Simulation summary

We ran ωB97M-V//ωB97X-D3(BJ) on the gas-phase abstraction MoO2F2 + CH3 → MoO2F + CH3F (remark: this method missed its lab check on transition metals' reaction enthalpies) and found that its ΔHr(T = 298 K) is 74.6 kJ mol⁻¹, its reaction free energy ΔG at 100 °C and 1 bar is 66.7 kJ mol⁻¹, its reaction free energy ΔG at 200 °C and 1 bar is 65.3 kJ mol⁻¹, its reaction free energy ΔG at 300 °C and 1 bar is 64.2 kJ mol⁻¹ and its reaction free energy ΔG at 400 °C and 1 bar is 63.4 kJ mol⁻¹. We ran PBE0-D3(BJ)//ωB97X-D3(BJ) on the gas-phase reaction e + InClI → InI + Cl⁺ + 2e (remark: not checked against measurements) and found that its minimum energy thermochemically required for the reaction at 0 K is 15.06 eV. We ran r2SCAN+rVV10 + SOC on free-standing monolayer arsenene (buckled honeycomb) (remark: such values missed their lab check) and found that its E_VBM − E_vac is -5.54 eV. When InGaZnO₄ (space group R3m) with 6.25% Nb substitution on the Ga sublattice (7.7×10²⁰ cm⁻³) (crystalline, Ga and Zn in distinct layers, ordered neutral dopants, lattice constants fixed at pristine r2SCAN values, dopant site symmetry m, SOC neglected) is calculated with r²SCAN (remark: not checked against measurements; another form is close in energy, and other methods may prefer it), the mean energy of the lowest majority-spin Nb d level in the conduction band (above the valence band edge) is 2.75 eV, the bottom of the lowest majority-spin Nb d level in the conduction band (above the valence band edge) is 2.75 eV, the top of the lowest majority-spin Nb d level in the conduction band (above the valence band edge) is 2.76 eV, the occupancy of the lowest majority-spin Nb d level in the conduction band is 89 % and the share on Nb of the lowest majority-spin Nb d level in the conduction band is 75 %. When gaseous In(OEt) (name: ethoxoindium) is calculated with ωB97M-V//ωB97X-D3(BJ), the energy change of the cation on relaxation from the neutral geometry is -0.35 eV. We ran rev-vdW-DF2 on an overlayer of CH₃O on Al-terminated RuAl(100) (1.07 nm² of surface per periodic cell) and found that its eΦ at an adsorbate coverage of 0.9 per nm² is 3.24 eV, its average Bader charge per adsorbate at a coverage of 0.9 nm⁻² is -0.95 e, its eΦ at an adsorbate coverage of 2.8 per nm² is 2.98 eV, its average Bader charge per adsorbate at a coverage of 2.8 nm⁻² is -0.93 e, its eΦ at an adsorbate coverage of 5.6 per nm² is 3.56 eV and its average Bader charge per adsorbate at a coverage of 5.6 nm⁻² is -0.89 e. We ran ωB97M(2)//PBE0-D3(BJ) on the gas-phase reaction Si(iPr)F3 → SiHF3 + propene (remark: not checked against measurements) and found that its 298 K reaction enthalpy is 128.3 kJ mol⁻¹. When the etch step *IrO2 + *O → IrO3(g) (the Ir is an adatom, and takes O from the terrace) on Ir(111) bearing 3.9 terrace O per nm² (simulation cell with a 1.02 nm² cross-section parallel to the surface) is calculated with r2SCAN+rVV10 (remark: its electronic state is in doubt), the transition-state Bader charge of the reacting O atom is -0.82 e. We ran HISS + transition-state theory with r2SCAN prefactors on an O vacancy in amorphous InGaZnO4 (cooled at 270 K/ps) (mean over samples) (remark: a learned potential made the glass; not checked against measurements) and found that its log₁₀(D / cm² s⁻¹) at 100 °C for EF = E_CBM, including trapping at q = 0 is -27.0, its log₁₀(D / cm² s⁻¹) at 200 °C for EF = E_CBM, including trapping at q = 0 is -21.5, its log₁₀(D / cm² s⁻¹) at 300 °C for EF = E_CBM, including trapping at q = 0 is -17.9 and its log₁₀(D / cm² s⁻¹) at 400 °C for EF = E_CBM, including trapping at q = 0 is -15.3. We ran r²SCAN on the Σ3 (112)[1-10] symmetric tilt grain boundary (coherent twin) in bcc Ta and found that its smallest distance between two Ta atoms is 2.81 angstrom. When an In atom (bonded to 5 O; 3.45 Å from the defect) at an O vacancy holding two H (charge 0; as two H on metals; the missing O was bonded to 3 In; nearest metals In at 1.7 Å, In at 2.3 Å, In at 2.3 Å, In at 3.1 Å and In at 3.6 Å) in amorphous InGaZnO_x (In/Ga/Zn molar ratio 10/1/1) is calculated with r²SCAN (remark: such values missed their lab check, which had only other elements; a learned potential made the glass), the ¹¹⁵In quadrupolar coupling constant C_Q is -253 MHz and the EFG asymmetry parameter η is 0.56. We ran RPBE ΔSCF on r2SCAN+rVV10 geometries on an O atom (bonded to C, and to 2 Ru of the surface) of intact adsorbed butanal on O-precovered Ru(0001) (0.25 ML, hcp sites, 2×2) (areal coverage of 0.99 per square nanometer) (remark: not checked against measurements) and found that its core-level O 1s binding-energy shift (relative to O bonded to C in gaseous butanal, after adding the adsorbate-free surface's work function) is -2.50 eV. We ran HSE06 ΔSCF on r2SCAN+rVV10 geometries on a C atom (bonded to 3 H and C; one of 4 alike) of gaseous tetrakis(ethylmethylamido)hafnium (Hf(NEtMe)4) (isolated molecule) (remark: its lab check passed, but lacked some of these elements) and found that its C 1s BE (vs. E_vac, one-point calibration to experiment) is 290.11 eV and its C 1s BE shift from C with 4 bonded H neighbors in CH₄ vapor is -0.73 eV. We ran r2SCAN+rVV10 on GaCl₃ adsorbed on the fluorinated α-Al₂O₃(0001) surface with a bridging F density of 15.3 nm⁻² (molecular adsorbate, areal density 0.73 nm⁻²) and found that its min. nonbonded d(Ga···F), Ga in adsorbate, F in surface is 3.23 angstrom and its maximum adsorption-induced Ga–Cl bond length change is 0.002 angstrom. We ran HSE06 on r2SCAN+rVV10 geometries on O-substituted wurtzite Al₀.₆₇Sc₀.₃₃N (anion-site fraction 6.25%) with compensating cation vacancies (cation-site fraction 2.08%) (zero stress, single Al₃₁Sc₁₆N₄₅O₃ SQS, homogeneous polarization switching via the nonpolar h-BN-like phase) (remark: not checked against measurements) and found that its barrier height for polarization switching is 92.3 meV per formula unit. We ran r2SCAN+rVV10 on the reaction Ge-H* + WF6 → Ge-WF5* + HF (ligand exchange on a hydrogen-ended surface) on H-terminated Ge(100)-(2×1) with one H per dimer atom (cell cross-section 1.28 nm² parallel to the surface) and found that its ZPE(TS) − ZPE(adsorbed state) is -0.04 eV, its ZPE correction to the transition state energy, referenced to the separated reactants is -0.05 eV, its ZPE correction to the adsorption energy of the unreacted adsorbed state is 0.00 eV and its ZPE contribution to the overall reaction energy, with reactants and products both at infinite separation is 0.00 eV. We ran r2SCAN ΔSCF on r2SCAN+rVV10 geometries on an F atom (in F5Mo; bonded to Mo, and to Co of the surface; F-Mo 1.94 Å, F-surface Co 2.10 Å; one of 2 alike) of reacted MoF6 (split into F5Mo (on Co) and F (on Co)) on bare Co(0001) (coverage 1.19 per nm²) (remark: its lab check passed, but had no case like this; other products may be lower) and found that its F 1s core-level binding energy relative to EF (calibrated against one experimental peak) is 684.04 eV. When the reaction H2O* + O* → 2 OH* on Ru/Si-terminated CsCl-type RuSi(110) is calculated with harmonic transition-state theory on rev-vdW-DF2 (remark: this method missed its lab check on barriers), the log10 k_fwd (s⁻¹ per site, unit coverages) at 200 °C is 9.2, the log10 k_fwd (s⁻¹ per site, unit coverages) at 300 °C is 9.5, the log10 k_fwd (s⁻¹ per site, unit coverages) at 400 °C is 9.8 and the common logarithm of the rate constant of the back reaction in s⁻¹ per site, at 300 °C and unit coverages is 8.1. When vacancy–substitutional complex V_S–Zr_W in a freestanding 2H-WS₂ sheet is calculated with r2SCAN+rVV10 + SOC (remark: depends on the cell's size; such values missed their lab check), the E(0/+1) - E_VBM is -0.35 eV, the E_CBM - E(0/+1) is 2.06 eV and the charge-state transition energy E(+1/0) on the absolute vacuum scale is -6.07 eV. When the jump of one host Pt atom into a neighboring Pt vacancy in PtAl (P213) (3.02 Å jump with fractional vector 0.19, -0.31, 0.5) is calculated with RPBE + a wind-force scattering model (remark: the same calculation in r2SCAN missed its lab check; its sign is often wrong in transition metals), the wind effective charge–resistivity product K for current along the hop direction (negative if the atom is pushed with the electrons) is -402 uOhm cm. We ran B2GP-PLYP-D3(BJ)//ωB97X-D3(BJ) on the dipolar dissociation (DD) channel e⁻ + SbF₃ → F⁻ + [SbF₂]⁺ + e⁻ (gas phase) (remark: not checked against measurements) and found that its minimum energy thermochemically required for the reaction at 0 K is 10.20 eV. We ran r2SCAN+rVV10//rev-vdW-DF2 on SiH₃N(CH₃)₂ adsorbed on the Si-terminated C54 TiSi₂(111) surface (remark: the same calculation in rev-vdW-DF2 missed its lab check on binding energies; some starts fell apart, so it may be short-lived) and found that its harmonic ΔG_ads at 200 °C, 10 Pa is 0.27 eV, its harmonic ΔG_ads at 300 °C, 10 Pa is 0.55 eV and its harmonic ΔG_ads at 400 °C, 10 Pa is 0.83 eV. When the reaction SiI2N(CH3)2* → SiIN(CH3)2* + I* on Si-terminated tetragonal MoSi2(112) is calculated with rev-vdW-DF2 (remark: not checked against measurements), the ΔrE for separately adsorbed species is -0.26 eV. We ran HSE on near-interfacial V_O defect with one N atom added, a-Al₂O₃ on a-InGaZnO₄ (z = 1.4 Å into amorphous Al₂O₃, with z = 0 at interface 2) (remark: one site in one model; this method missed its lab check) and found that its isotropic 14N hyperfine splitting constant of the atom bearing the most spin density, in the 0 charge state is 19.4 MHz.